When unstrained ZnO (zinc blende, F-43m) is measured, the band gap is 3.27 eV.
Q: What does GW (G₀W₀@LDA) give for zinc oxide (ZnO) (No. 216) (+2.4% biaxial strain in the (001) plane)?
A: The calculated E_gap is 2.0 eV.